Computed values

Compound, Symmetry, Functional, Remark, Formation energy [eV per atom], measured
hexagonal Nb₄AlGeC₂, "P6̄m2, hexagonal", PBEsol, -, -0.6, -
tetragonal Zr₅NbAu₂, "P4̄m2, tetragonal", optB88-vdW, doubtful: it includes the strain energy of another functional's geometry, -0.3, -
Ca4Au2Ge, R-3m, r2SCAN, -, -0.7, -
LaRhNiSnAs, P4/nmm, SevenNet-0 (machine-learned potential), -, -0.8, -
trigonal HfMo₂S₆, "P3̄1m, trigonal", r2SCAN+D3(BJ), -, -1.1, -
orthorhombic Y₃ScIn₂N₆, "Pmmm, orthorhombic", SevenNet-l3i5 (machine-learned potential), -, -1.1, -
tetragonal Rb₂TeO₂F₄, "I4/m, tetragonal", r2SCAN, -, -2.2, -
orthorhombic LiO₂, "Pbca, orthorhombic", r2SCAN, -, -1.0, -
hexagonal HfB₂, -, optB88-vdW, doubtful: it includes the strain energy of another functional's geometry, -1.0, formation enthalpy = -326.4 kJ/mol
tetragonal Ru₂Rh₂NiAl₅, "P4mm, tetragonal", GAM, doubtful: it includes the strain energy of another functional's geometry, -0.9, -
orthorhombic Cs₂CuMnI₃Cl₃, "Fmm2, orthorhombic", PBEsol, -, -1.2, -
Mn5Al, Cmmm, PBEsol, -, -0.1, -